Simulation summary

At the optB88-vdW//r2SCAN+rVV10 level, bis(ethylcyclopentadienyl)ruthenium adsorbed on a full inhibitor layer of 3-hexyne (bound by hexyne + H* → C6H11*; 2.5 per nm²) on amorphous HfO2 surface with an OH density of 6.7 nm⁻² (1.19 nm² of surface per supercell) (remark: not checked against measurements; one patch of a glass that a learned potential made) shows a non-dissociative adsorption energy (negative if bound) of -0.98 eV.

At the r2SCAN+rVV10 level, aniline adsorbed on NH-terminated TiN(111) (a full NH monolayer on the sites of the next N layer) (0.93 nm² of surface per supercell) (remark: not checked against measurements) shows a non-dissociative adsorption energy (negative if bound) of -0.60 eV.

According to r2SCAN+rVV10, tris(acetylacetonato)ruthenium adsorbed on a full inhibitor layer of (dimethylamino)trimethylsilane (bound by SiMe3(NMe2) + H* → SiC3H9* + C2H7N; 0.7 per nm²) on methylated a-SiO2 representing SiOCH, with surface densities of 2.8 nm⁻² for Si-CH3 and 1.4 nm⁻² for OH (1.45 nm² of surface per supercell) (remark: not checked against measurements; crowded by its periodic images; one patch of a glass that a learned potential made; the slab may have a lower form) has a non-dissociative adsorption energy (negative if bound) of -1.11 eV.

According to rev-vdW-DF2//r2SCAN+rVV10, tetrakis(dimethylamido)hafnium adsorbed on a full inhibitor layer of pivalic acid (bound by tBuCOOH → C5H9O2* + ½ H2; 3.8 per nm²) on bare ruthenium(0001) (1.57 nm² of surface per supercell) (remark: not checked against measurements) has a non-dissociative adsorption energy (negative if bound) of -0.57 eV.